Calculated properties

formula, symmetry, system, method, result
Sr2NiPoO6, C2/m, "S(O) defect (5-fold site), 1 out of 18", DFT-r2SCAN, substitution energy 2.80 eV
D019 WCo3, -, "Zn(W) defect, x_Zn = 25%", optB86b-vdW, DOS within ~0.4 eV of EF 1.194 states/eV per atom; spin polarization ratio near the Fermi energy -23.05 %; total spin magnetic moment of the cell 6.569 μB; maximum site-projected spin moment 0.790 μB
CuFeI4, C2, "Va(I)× defect (site 2 of 2), 36-atom simulation cell, with respect to the elemental phases", MACE-MPA-0 (machine-learned potential), formation energy 1.21 eV
ZrTaN3, Pnma, "(100) surface, 11.4 Å film", DFT-HSE06, EA 4.94 eV
V15Ru, Pm-3m, "Va(V)× defect (site 2 of 4), 32-site supercell", HISS, DOS within ~0.4 eV of EF 0.956 states/eV per atom
ZrSnSe4, Pmn2_1, "Ti(Zr) defect, 1 out of 4", HSE06+D3(BJ), theoretical occupied-unoccupied gap 0.102 eV
La2Pd6B, P-3m1, "(0001) surface, 15.9 Å film", HSE12s, workfunction 3.76 eV
(11-20) Ru5Ni3 surface, P-6m2, d_slab = 4.0 Å, DFT-PBEsol, workfunction 4.54 eV